Simulation summary

We ran r2SCAN+D3(BJ) on C38H40Cl6N6O2S2 (P-1, no. 2) (at 0.5 GPa) and found that its hole mass (harmonic mean over directions) is 0.898 m_e.

Experimentally, Ag2 Cr2 O7 (P-1) has a formation enthalpy of -1218 kJ/mol, or -1.148 eV/atom (298 K). We ran DFT (PBEsol) on Ag2 Cr2 O7 (C2/m, no. 12) and found that its formation energy is -1.3 eV/atom.

We ran TPSS on Fe1 O1 Se1 (P2_1/c, no. 14) and found that its calculated band gap is 0.8 eV.

When MgZrPdAg (F-43m) (on the lattice of MgZrPdZn) is calculated with DFT (r2SCAN), the bulk modulus is 143 GPa.

Measurements on MnCo2Si (Fm-3m) find an ordered moment of 3.57 μB (Heusler, for Mn). When Heusler MnCo2Si is calculated with PBEsol+SOC, the density of states within about 0.2 eV of the Fermi level is 0.300 states/eV per atom, the largest spin moment on one atom is 2.930 μB and the largest orbital moment on one atom, in size is 0.027 μB.

When Ag1 In4 Li1 Pb2 Sr2 (Amm2, no. 38) is calculated with r2SCAN+SOC, the formation energy is -0.4 eV/atom.

We ran PET-OMat-S (machine-learned potential) on As2 Ca1 Ce1 Pd2 (Pmma, no. 51) and found that its shear modulus (Hill average) is 30.95 GPa, its Young's modulus (Hill average) is 82.15 GPa, its Poisson's ratio (Hill average) is 0.327, its longitudinal speed of sound in a polycrystal is 4.135 km/s, its transverse speed of sound in a polycrystal is 2.095 km/s and its elastic Debye temperature is 252.2 K.

When Mn3 Pt7 (C2/m, no. 12) (spins ferromagnetic) is calculated with DFT (PBEsol), the density of states within about 0.4 eV of the Fermi level is 0.868 states/eV per atom, the spin polarisation near the Fermi level is 37.53 % and the largest spin moment on one atom is 3.703 μB.

We ran MS1 on ordered Mg0.5Hg0.5S0.25Se0.75 (P3m1, no. 156) and found that its volume is 27 Å³/atom.

We ran HSE06+D3 on C6H6INO (P2_1, no. 4) (at 1 GPa) and found that its volume is 11 Å³/atom.

We ran GLLB-SC on MgScAlTe4 (I-4) (-0.5% uniaxial strain along [110]) and found that its mean electron effective mass is 0.56 m_e.

When Al2 Cu1 Pt1 (Imm2, no. 44) is calculated with DFT (PBEsol), the volume is 14 Å³/atom.